Calculated properties

YB6 (Pm-3m), (111) surface, 11.7 Å film by PBEsol => DOS within ~0.2 eV of E_F 0.118 states/eV per atom